{"compound": "NaScNbP₃O₁₂", "space_group": "R3c, rhombohedral", "method": "r2SCAN", "field gradient Vzz (Na) [×10²¹ V/m²]": -0.74, "field gradient's asymmetry (Na)": 0.00, "quadrupole coupling size (Na) [MHz]": 1.86, "highest NQR line (Na) [MHz]": 0.929, "field gradient Vzz (Sc) [×10²¹ V/m²]": 0.58, "field gradient's asymmetry (Sc)": 0.00}
{"compound": "InNi₂Mg₈", "space_group": "C2/m, monoclinic", "method": "r2SCAN", "field gradient Vzz (Ni) [×10²¹ V/m²]": -0.76, "field gradient's asymmetry (Ni)": 0.75, "quadrupole coupling size (Ni) [MHz]": 2.98, "highest NQR line (Ni) [MHz]": 1.62, "field gradient Vzz (In) [×10²¹ V/m²]": -7.27, "field gradient's asymmetry (In)": 0.89}